DFT results

Formula & Space group & Theory & Electronic permittivity by r2SCAN \\
\hline
delafossite AgScO2 & R-3m & r2SCAN & 5.40 \\
SrZn$_{2}$P$_{2}$ & P$\bar{3}$m1 & r2SCAN & 9.52 \\
TaOBr3 & Immm & r2SCAN & 4.44 \\
Cs2AgSbI6 & Fm-3m & r2SCAN & 6.78 \\
Mg$_{2}$VN$_{3}$ & Cc & r2SCAN & 6.21 \\
Hg$_{2}$GaTe$_{3}$I & P1 & r2SCAN & 8.78 \\
PbGeS$_{3}$ & Cc & r2SCAN & 6.21 \\
NaHTe & P2$_{1}$/m & r2SCAN & 4.12 \\